DFT results

compound	system	theory	remark	result
dissociation step SiH3SiH2SiH2(a) → SiH2SiH2(a) + SiH3(a) on the Si-terminated C49-TiSi2(021) slab (bulk cell with a < c < b)	-	RPBE//rev-vdW-DF2	not checked against measurements	ΔrE for separately adsorbed species -1.23 eV
the reaction Ru(Me-amd)2* + O* → Ru(Me-amd)* + CH3NC(CH3)(O)NCH3* on Ru(10-15)	Me-amd: N,N'-dimethylacetamidinate	rev-vdW-DF2	this method puts whole depositions too far uphill	ΔrE for separately adsorbed species 0.98 eV
OH-terminated amorphous Al2O3 (7.2 OH nm⁻²)	reaction O-H* + Mo(NtBu)2(NMe2)2 → O-Mo(NtBu)2(NMe2)* + HNMe2 (Mo(NtBu)2(NMe2)2 = bis(tert-butylimido)bis(dimethylamido)molybdenum) at a full inhibitor layer of bis(dimethylamino)dimethylsilane (bound by SiMe2(NMe2)2 + H* → SiC4H12N* + C2H7N; 1.8 per nm²), 1.11 nm² supercell	rev-vdW-DF2//r²SCAN+rVV10	not checked against measurements; one patch of a glass that a learned potential made; the separated products may be too high; the slab has a lower form	net reaction energy with reactants and products at infinite separation 0.45 eV
dimer-reconstructed Si(100)-(2×1) surface with each dimer atom capped by one Br	etch step (*Si)2(*SiBr)SiBr → the surface without it + SiBr2(g) (SiBr2 leaving, with its neighbour's Br), 1.18 nm² surface cell	rev-vdW-DF2//r²SCAN+rVV10	not checked against measurements	reaction energy (to separated products), optimal site found 4.82 eV
SiI3N(C(CH3)(NCH3))(CH3)* → SiI2N(C(CH3)(NCH3))(CH3)* + I* on the Ru/Si-terminated (110) surface of CsCl-type RuSi	-	optB88-vdW//rev-vdW-DF2	not checked against measurements; a lower, chelated state may have been missed	ΔrE for separately adsorbed species -2.28 eV
otherwise clean Si(001)-2×1 with rebonded SB steps	reaction H* + H* → H2(g) (recombinative desorption) at the two atoms of the upper terrace's last dimer (Si-H and Ge-H), 4.73 nm² cell	RPBE//r²SCAN+rVV10	not checked against measurements; other bonds change too; the steps were kept buckled, though a level form with spins is lower in some methods	reaction energy to the separated products 1.13 eV
reaction dmap* → CH3N(CH2)CH2CH(CH3)O* + H* on Ni(111)	dmap: 1-dimethylamino-2-propoxide	rev-vdW-DF2	not checked against measurements	ΔrE for separately adsorbed species 0.04 eV
hydroxylated anatase TiO2(001) surface with a terminal OH density of 4.7 nm⁻²	reaction O-H* + SiMe3(NMe2) → O-SiMe3* + HNMe2 (first ligand exchange), 1.28 nm² surface cell	r²SCAN+rVV10	not checked against measurements	net reaction energy including product desorption, from separated reactants to separated products -1.07 eV; reaction energy from separated reactants to adsorbed products, before desorption -1.47 eV; energy required to desorb the gaseous product 0.40 eV
the reaction C2H2* → 2 CH* on Mo(110)	-	optB88-vdW//rev-vdW-DF2	not checked against measurements	ΔrE for separately adsorbed species -0.04 eV
methylated a-SiO2 slab modeling SiOCH, bearing 2.8 Si-CH3 groups and 1.4 OH groups per nm²	reaction SiMe3(NHSiMe3) → hmds* + H* (by N-H scission, opening one of the surface's Si-O bonds; SiMe3(NHSiMe3) = hexamethyldisilazane), 1.45 nm² supercell	rev-vdW-DF2//r²SCAN+rVV10	not checked against measurements; one patch of a glass that a learned potential made; the slab may have a lower form	reaction energy with the products still adsorbed, referenced to the separated reactants 1.06 eV
amorphous hydrogenated silicon carbide (a-SiC:H) containing 42 at.% hydrogen (Si40C44H60 model)	reaction Si-H + HF → Si-F + H2 of one molecule with one Si-H bond, one typical 1.49 Å Si–H bond, bonded neighbours: 2 H and 2 C for the target Si, 1 Si for the outgoing H	r²SCAN on r²SCAN+rVV10 geometries	the same calculation in r2SCAN+rVV10 missed its lab check on reaction energies; the glass is a bond-switching model	E_products − E_reactants (free molecule and empty glass as reactants, byproduct removed to the gas phase) -1.28 eV
*AlH3F + *TiF3 → *TiHF3 + *AlH2F on Al-terminated Al3Ti(110)	-	optB88-vdW//rev-vdW-DF2	this method puts whole depositions too far uphill	ΔrE for separately adsorbed species -0.64 eV
conversion of adsorbed HCOOH and adsorbed chlorine into adsorbed HCOO and adsorbed HCl on W(110)	-	RPBE//rev-vdW-DF2	not checked against measurements	ΔrE for separately adsorbed species 1.18 eV
SiClN(CH3)2 dissociation into N(CH3)2 and SiCl on the Si-terminated (011) surface of MnP-type RhSi (lattice axes b < a < c)	-	optB88-vdW//rev-vdW-DF2	not checked against measurements	ΔrE for separately adsorbed species 0.58 eV
reaction Pt(MeCp)(CH3)* → Pt(MeCp)* + CH3* on Pt(111)	-	rev-vdW-DF2	this method puts whole depositions too far uphill	ΔrE for separately adsorbed species -0.06 eV
hydroxylated h-La2O3(0001) with 10.0 OH nm⁻²	reaction aniline → NHPh* + H* (by N-H scission), 1.20 nm² supercell	HSE06-D3(BJ)//r²SCAN+rVV10	not checked against measurements; the product is barely a minimum; the slab has a lower form; the surface has many forms, and lower ones may exist	reaction energy with the products still adsorbed, referenced to the separated reactants -0.95 eV
amorphous WO3 with 4.1 OH per nm² (a model of tungsten's native oxide)	reaction RuCpEt(CO)2 → Ru(C5H5)(CO)2* + Et* (RuCpEt(CO)2 = dicarbonyl(cyclopentadienyl)(ethyl)ruthenium), 1.46 nm² cell	optB88-vdW//r²SCAN+rVV10	not checked against measurements; one patch of a glass that a learned potential made	reaction energy with the products still adsorbed, referenced to the separated reactants -0.13 eV
conversion of adsorbed CHCHCHCHCO and adsorbed oxygen into adsorbed CCHCHCHCO and adsorbed OH on Co(0001)	-	optB88-vdW//rev-vdW-DF2	not checked against measurements	ΔrE for separately adsorbed species 0.18 eV
dissociation step *CH2C → *CH2 + *C on the (111) facet of Ir	-	RPBE//rev-vdW-DF2	not checked against measurements	ΔrE for separately adsorbed species 0.77 eV
OH-covered Cu2O(100) (5.6 bridging OH per nm²), a model for native Cu oxide	reaction O-H* + CoCp2 → O-Co(C5H5)* + CpH (CoCp2 = bis(cyclopentadienyl)cobalt), 1.43 nm² supercell	rev-vdW-DF2//r²SCAN+rVV10	not checked against measurements	reaction energy with the products still adsorbed, referenced to the separated reactants 0.12 eV
OH-terminated amorphous InGaZnO4 (6.9 OH nm⁻²)	reaction O-H* + Ru(tmm)(CO)3 → O-Ru(CO)3(tmm·H)* (Ru(tmm)(CO)3 = tricarbonyl(trimethylenemethane)ruthenium), 1.16 nm² supercell	optB88-vdW//r²SCAN+rVV10	not checked against measurements; one patch of a glass that a learned potential made; the slab has a lower form	reaction energy with the products still adsorbed, referenced to the separated reactants -0.88 eV
the reaction NH2* + O* → NH* + OH* on Si-terminated NbSi2(10-12)	-	optB88-vdW//rev-vdW-DF2	not checked against measurements; the surface itself rearranges	ΔrE for separately adsorbed species 0.48 eV
the reaction Zn(C2H5)* → Zn* + C2H5* on Cu(111)	-	rev-vdW-DF2	this method puts whole depositions too far uphill	ΔrE for separately adsorbed species 0.59 eV
bare monoclinic HfO2(-111)	etch step *HfCl + HCl(g) → *HfCl-Cl + H (on 1 O) (HCl splitting its H-Cl bond; once the site has reacted with 1 HCl), 1.31 nm² cell	ωB97M-V//r²SCAN+rVV10	not checked against measurements; other bonds change too; the product isn't quite the equation's	ΔE_rxn (separated reactants → product) -1.10 eV